Formula, Space group, Case, Method, Remark, "E_ads per O atom (vs. ½ O₂, negative = exothermic, ZPE excluded) [eV]"
Ir, Fm3̄m, "free-standing 0.67 nm thick (111) film, 3 atomic layers, with 7.8 O atoms/nm² adsorbed in an ordered layer on the top face", PBEsol on rescaled r2SCAN geometries, not checked against measurements, -1.76